First-principles data

crystal  system  theory  remark  result
bare ruthenium(0001)  reaction [C2H3O2]* + Ru(acac)2(CO)2 → [C2H3O2]Ru(acac)2(CO)* + CO (Ru(acac)2(CO)2 = bis(acetylacetonato)dicarbonylruthenium) at a full inhibitor layer of acetic acid (bound by AcOH → C2H3O2* + ½ H2; 7.6 per nm²), less one molecule per cell,, 1.57 nm² cell  rev-vdW-DF2//r2SCAN+rVV10  not checked against measurements; an unconfirmed saddle; the top may be a constrained point on the way into the layer  ΔETS (vs. separated reactants) 2.30 eV; barrier height measured from the adsorbed state 3.06 eV
bare copper(111)  reaction [C6H6N]* + CoCp(CO)2 → C5H5* + [C6H6N]Co(CO)2 (CoCp(CO)2 = dicarbonyl(cyclopentadienyl)cobalt) at a full inhibitor layer of aniline (bound by aniline → C6H6N* + ½ H2; 5.4 per nm²), less one molecule per cell,, 1.48 nm² cell  rev-vdW-DF2//r2SCAN+rVV10  not checked against measurements; a higher saddle may lie on the way; a lower path may exist; an inhibitor lifts off the surface, over an unknown barrier; from a constrained structure, not a true saddle  ΔETS (vs. separated reactants) 2.32 eV; barrier height measured from the adsorbed state 2.72 eV
clean (100)-oriented TiN surface  reaction [C2H5O]* + Ru(chd)(CO)3 → [C2H5O]Ru(chd)(CO)2* + CO (Ru(chd)(CO)3 = tricarbonyl(1,3-cyclohexadiene)ruthenium) at a full inhibitor layer of ethanol (bound by EtOH → C2H5O* + ½ H2; 6.7 per nm²), less one molecule per cell,, 1.78 nm² cell  optB88-vdW//r2SCAN+rVV10  not checked against measurements; from a constrained structure, not a true saddle  ΔETS (vs. separated reactants) 2.96 eV; barrier height measured from the adsorbed state 3.81 eV
a-SiO2 with an OH site density of 4.1 sites/nm²  reaction O-H* + Mo(MeCp)(CO)2(NO) → O-Mo(CO)2(NO)* + MeCpH (Mo(MeCp)(CO)2(NO) = dicarbonyl(methylcyclopentadienyl)(nitrosyl)molybdenum) at a full inhibitor layer of acetic acid (bound by AcOH + OH* → C2H3O2* + H2O; 3.4 per nm²), less one molecule per cell,, 1.45 nm² cell  HSE06-D3(BJ)//r2SCAN+rVV10  not checked against measurements; a higher saddle may lie on the way; an unconfirmed saddle; one patch of a glass that a learned potential made; the slab has a lower form  ΔETS (vs. separated reactants) 0.86 eV; barrier height measured from the adsorbed state 1.64 eV; transition-state energy difference between the inhibited and uninhibited surfaces (inhibited − uninhibited, each at its best site) 0.32 eV
bare CoSi2(111), ending in a Si-Co-Si trilayer  reaction MoCl5 → MoCl4* + Cl* at a full inhibitor layer of aniline (bound by aniline → C6H6N* + H*; 3.6 per nm²), 1.10 nm² cell  rev-vdW-DF2//r2SCAN+rVV10  not checked against measurements; an unconfirmed saddle  ΔETS (vs. separated reactants) -0.45 eV; transition-state energy difference between the inhibited and uninhibited surfaces (inhibited − uninhibited, each at its best site) 1.91 eV
HfO2 (amorphous, 6.7 surface F per nm²)  reaction HfCl4 → HfCl3* + Cl*, 1.19 nm² cell  optB88-vdW//r2SCAN+rVV10  r2SCAN+rVV10 missed its lab check on barriers; a lower path may exist; an unconfirmed saddle; one patch of a glass that a learned potential made; the saddle may be that of another motion; the slab has a lower form  ΔETS (vs. separated reactants) -1.16 eV
amorphous Si3N4 with 4.3 F and 4.3 NH per nm²  reaction Ru(PhEt)(Et-chd) → Ru(PhEt)* + Et-chd (Ru(PhEt)(Et-chd) = (1-ethyl-1,4-cyclohexadiene)(ethylbenzene)ruthenium), 1.16 nm² cell  optB88-vdW//r2SCAN+rVV10  r2SCAN+rVV10 missed its lab check on barriers; a higher saddle may lie on the way; a lower path may exist; an approximate top, which may be no true saddle; its edge-sharing tetrahedra may be unusually reactive; one patch of a glass that a learned potential made; the slab has a lower form  ΔETS (vs. separated reactants) 0.73 eV
W(110) + (2×1)-O(3-fold hollow) at θ = 1/2  reaction MoO2Cl2 → MoOCl2* + O* at a full inhibitor layer of aniline (bound by aniline → C6H6N* + ½ H2; 3.5 per nm²), 1.70 nm² cell  rev-vdW-DF2//r2SCAN+rVV10  not checked against measurements; the top may be a constrained point on the way into the layer  ΔETS (vs. separated reactants) 0.66 eV; transition-state energy difference between the inhibited and uninhibited surfaces (inhibited − uninhibited, each at its best site) 2.47 eV